Calculated properties

GGA-PBE run on rhombohedral ZrHfCN (space group R3m, rhombohedral), Bi_Zr center, with 14.3% bismuth finished: DOS within ~0.4 eV of EF = 0.237 states/eV per atom
GGA-PBE run on TaMo3S5Se3 (space group Pm) finished: DOS within ~0.4 eV of EF = 0.228 states/eV per atom
r2SCAN+rVV10+SOC run on trigonal ReMo3S7Te (space group P3m1, trigonal), Va_S (q = 0) center (site 6 of 7), 36 atoms per supercell finished: DOS within ~0.4 eV of EF = 0.243 states/eV per atom
GGA-PBEsol run on orthorhombic CuAgAs2S2 (space group Pmn21, orthorhombic), Cu_Ag (q = 0) center, 24 atoms per supercell finished: DOS within ~0.4 eV of EF = 0.086 states/eV per atom
rSCAN run on rhombohedral Al4AgNi2Ru (space group R-3m, rhombohedral) finished: DOS within ~0.4 eV of EF = 0.290 states/eV per atom
GGA-PBEsol run on monoclinic CuZnCdMgO4 (space group Pm, monoclinic) finished: DOS within ~0.4 eV of EF = 0.346 states/eV per atom, spin polarisation near the Fermi level = -61.28 %, maximum local spin moment = 0.567 Bohr magnetons, excess enthalpy over a mechanical mixture of Pm MgCdZn2O4 and Pm MgCdCu2O4 = 17.59 meV/atom
GGA-PBEsol run on rhombohedral Nb3ZrC4 (space group R-3m, rhombohedral), Ti_Zr center, substituted fraction x = 1/4 finished: DOS within ~0.4 eV of EF = 0.336 states/eV per atom
rev-vdW-DF2 run on tetragonal NiCo3Si8 (space group I4/mmm, tetragonal), Ni_Co (q = 0) center (site 1 of 2), 24 atoms per supercell finished: DOS within ~0.4 eV of EF = 0.236 states/eV per atom
r2SCAN meta-GGA run on Al2Ti5C3 MAX phase, Pb_Al center, with 25% lead finished: DOS within ~0.4 eV of EF = 0.327 states/eV per atom
optB88-vdW run on monoclinic SnNbS3Se (space group Cm, monoclinic) finished: DOS within ~0.4 eV of EF = 0.271 states/eV per atom
DFT-LDA run on hcp Li (space group P63/mmc) finished: DOS within ~0.4 eV of EF = 0.474 states/eV per atom
GGA-PBEsol run on orthorhombic NiCo4La (space group Cmmm, orthorhombic) finished: DOS within ~0.4 eV of EF = 1.317 states/eV per atom, spin polarisation near the Fermi level = -63.72 %, maximum local spin moment = 1.446 Bohr magnetons
r2SCAN meta-GGA run on rhombohedral InBAsBi (space group R3m, rhombohedral), Se_Bi center, with 14.3% selenium (remark: doubtful) finished: DOS within ~0.4 eV of EF = 0.132 states/eV per atom
GGA-PBE run on CuOsO3 (space group R-3c) finished: DOS within ~0.4 eV of EF = 0.718 states/eV per atom
GGA-PBE run on monoclinic NiTiZr2Si4 (space group Pm, monoclinic), Ga_Si center (10-fold site), with 6.25% gallium finished: DOS within ~0.4 eV of EF = 0.527 states/eV per atom
GGA-PBEsol run on rhombohedral Al3Pd4Ge (space group R3, rhombohedral), Ga_Ge center, substituted fraction x = 1/4 (remark: doubtful) finished: DOS within ~0.4 eV of EF = 0.172 states/eV per atom